{"formula": "K2SrInAs2", "sg": "Pmc21", "xc": "r2SCAN+rVV10", "magnitude of e²qQ/h at the In site [MHz]": 75.8, "position of the highest-frequency peak in the indium NQR spectrum [MHz]": 11.8}
{"formula": "triclinic C10H24AlNO", "sg": "No. 2", "xc": "r2SCAN+rVV10", "magnitude of e²qQ/h at the Al site [MHz]": 22.7, "position of the highest-frequency peak in the aluminum NQR spectrum [MHz]": 6.10, "EFG V_zz (O) [×10²¹ V/m²]": 20.5, "EFG asymmetry parameter η at the O site": 0.44, "magnitude of e²qQ/h at the O site [MHz]": 12.7, "position of the highest-frequency peak in the oxygen NQR spectrum [MHz]": 3.67}
{"formula": "cubic Sn(SeO3)2", "sg": "No. 205", "xc": "r²SCAN", "magnitude of e²qQ/h at the O site [MHz]": 8.94, "position of the highest-frequency peak in the oxygen NQR spectrum [MHz]": 2.61}
{"formula": "orthorhombic BaLa2Ru", "sg": "No. 59", "xc": "r²SCAN", "magnitude of e²qQ/h at the Ru site [MHz]": 83.6, "position of the highest-frequency peak in the ruthenium NQR spectrum [MHz]": 24.1}
{"formula": "BaCa2Au2", "sg": "I4/mmm", "xc": "r²SCAN", "magnitude of e²qQ/h at the Ca site [MHz]": 0.261, "position of the highest-frequency peak in the calcium NQR spectrum [MHz]": 0.056}
{"formula": "orthorhombic CaIn6Bi", "sg": "No. 65", "xc": "r²SCAN", "magnitude of e²qQ/h at the Bi site [MHz]": 265, "position of the highest-frequency peak in the bismuth NQR spectrum [MHz]": 42.7}
{"formula": "Cs3SrGe2Cl9", "sg": "P-3m1", "xc": "r2SCAN+rVV10", "magnitude of e²qQ/h at the Ge site [MHz]": 0.392, "position of the highest-frequency peak in the germanium NQR spectrum [MHz]": 0.065}
{"formula": "rhombohedral NaPrS2", "sg": "No. 166", "xc": "r²SCAN", "magnitude of e²qQ/h at the S site [MHz]": 0.102, "position of the highest-frequency peak in the sulfur NQR spectrum [MHz]": 0.051}
{"formula": "tetragonal Cu2ZnMnS4", "sg": "No. 121", "xc": "r²SCAN", "magnitude of e²qQ/h at the Zn site [MHz]": 0.143, "position of the highest-frequency peak in the zinc NQR spectrum [MHz]": 0.043, "EFG V_zz (Mn) [×10²¹ V/m²]": -0.30, "EFG asymmetry parameter η at the Mn site": 0.00, "magnitude of e²qQ/h at the Mn site [MHz]": 2.41, "position of the highest-frequency peak in the manganese NQR spectrum [MHz]": 0.724}
{"formula": "monoclinic BaMgGeS4", "sg": "No. 11", "xc": "r2SCAN+rVV10", "magnitude of e²qQ/h at the Mg site [MHz]": 5.19, "position of the highest-frequency peak in the magnesium NQR spectrum [MHz]": 1.42, "EFG V_zz (Ge) [×10²¹ V/m²]": -3.95, "EFG asymmetry parameter η at the Ge site": 0.91, "magnitude of e²qQ/h at the Ge site [MHz]": 18.7, "position of the highest-frequency peak in the germanium NQR spectrum [MHz]": 2.90}
{"formula": "monoclinic BaAu2SbAs", "sg": "No. 11", "xc": "r2SCAN+rVV10", "magnitude of e²qQ/h at the Sb site [MHz]": 93.3, "position of the highest-frequency peak in the antimony NQR spectrum [MHz]": 26.3, "EFG V_zz (As) [×10²¹ V/m²]": -12.9, "EFG asymmetry parameter η at the As site": 0.31, "magnitude of e²qQ/h at the As site [MHz]": 97.3, "position of the highest-frequency peak in the arsenic NQR spectrum [MHz]": 49.4}
{"formula": "tetragonal Zr4CoGe", "sg": "No. 124", "xc": "r²SCAN", "magnitude of e²qQ/h at the Co site [MHz]": 24.7, "position of the highest-frequency peak in the cobalt NQR spectrum [MHz]": 5.30, "EFG V_zz (Ge) [×10²¹ V/m²]": 13.5, "EFG asymmetry parameter η at the Ge site": 0.00, "magnitude of e²qQ/h at the Ge site [MHz]": 64.1, "position of the highest-frequency peak in the germanium NQR spectrum [MHz]": 10.7}
{"formula": "hexagonal TiH2I3", "sg": "No. 194", "xc": "r2SCAN+U+rVV10", "magnitude of e²qQ/h at the H site [MHz]": 0.225, "position of the highest-frequency peak in the hydrogen NQR spectrum [MHz]": 0.169, "EFG V_zz (I) [×10²¹ V/m²]": -26.0, "EFG asymmetry parameter η at the I site": 0.45, "magnitude of e²qQ/h at the I site [MHz]": 433, "position of the highest-frequency peak in the iodine NQR spectrum [MHz]": 125}
{"formula": "orthorhombic RuCuAl2", "sg": "No. 67", "xc": "r²SCAN", "magnitude of e²qQ/h at the Cu site [MHz]": 10.4, "position of the highest-frequency peak in the copper NQR spectrum [MHz]": 5.33}
{"formula": "monoclinic Rb2Li2NpTe4", "sg": "No. 12", "xc": "r2SCAN+rVV10", "magnitude of e²qQ/h at the Li site [MHz]": 0.026, "position of the highest-frequency peak in the lithium NQR spectrum [MHz]": 0.013}
{"formula": "monoclinic Pb4ZnTiNb2O12", "sg": "No. 6", "xc": "r²SCAN", "magnitude of e²qQ/h at the Ti site [MHz]": 12.6, "position of the highest-frequency peak in the titanium NQR spectrum [MHz]": 2.58, "EFG V_zz (Nb) [×10²¹ V/m²]": 8.29, "EFG asymmetry parameter η at the Nb site": 0.55, "magnitude of e²qQ/h at the Nb site [MHz]": 64.2, "position of the highest-frequency peak in the niobium NQR spectrum [MHz]": 10.4}
{"formula": "hexagonal Cr4GaGeN2", "sg": "No. 187", "xc": "r²SCAN", "magnitude of e²qQ/h at the Ge site [MHz]": 74.2, "position of the highest-frequency peak in the germanium NQR spectrum [MHz]": 12.3, "EFG V_zz (N) [×10²¹ V/m²]": 0.53, "EFG asymmetry parameter η at the N site": 0.01, "magnitude of e²qQ/h at the N site [MHz]": 0.262, "position of the highest-frequency peak in the nitrogen NQR spectrum [MHz]": 0.197}
{"formula": "tetragonal LaPt2SbAs", "sg": "No. 129", "xc": "r²SCAN", "magnitude of e²qQ/h at the Sb site [MHz]": 9.67, "position of the highest-frequency peak in the antimony NQR spectrum [MHz]": 2.90, "EFG V_zz (As) [×10²¹ V/m²]": -5.43, "EFG asymmetry parameter η at the As site": 0.00, "magnitude of e²qQ/h at the As site [MHz]": 40.8, "position of the highest-frequency peak in the arsenic NQR spectrum [MHz]": 20.4}
{"formula": "Li2Cu2ZrS4", "sg": "C2/m", "xc": "r²SCAN", "magnitude of e²qQ/h at the Cu site [MHz]": 4.92, "position of the highest-frequency peak in the copper NQR spectrum [MHz]": 2.62, "EFG V_zz (Zr) [×10²¹ V/m²]": 3.38, "EFG asymmetry parameter η at the Zr site": 0.53, "magnitude of e²qQ/h at the Zr site [MHz]": 14.4, "position of the highest-frequency peak in the zirconium NQR spectrum [MHz]": 4.11}
{"formula": "ScInSn2", "sg": "P4/mmm", "xc": "r²SCAN", "magnitude of e²qQ/h at the In site [MHz]": 263, "position of the highest-frequency peak in the indium NQR spectrum [MHz]": 43.8, "EFG V_zz (Sn) [×10²¹ V/m²]": 11.5, "EFG asymmetry parameter η at the Sn site": 0.00}
{"formula": "PdAu4In", "sg": "C2/m", "xc": "r²SCAN", "magnitude of e²qQ/h at the In site [MHz]": 76.8, "position of the highest-frequency peak in the indium NQR spectrum [MHz]": 12.8}
{"formula": "monoclinic C7H4O2SZn", "sg": "No. 15", "xc": "r2SCAN+rVV10", "magnitude of e²qQ/h at the S site [MHz]": 31.1, "position of the highest-frequency peak in the sulfur NQR spectrum [MHz]": 16.1}
{"formula": "tetragonal Pt5AlGe", "sg": "No. 123", "xc": "r²SCAN", "magnitude of e²qQ/h at the Ge site [MHz]": 5.77, "position of the highest-frequency peak in the germanium NQR spectrum [MHz]": 0.962}
{"formula": "C5H11NO", "sg": "Fdd2", "xc": "r2SCAN+rVV10", "magnitude of e²qQ/h at the N site [MHz]": 4.35, "position of the highest-frequency peak in the nitrogen NQR spectrum [MHz]": 3.60}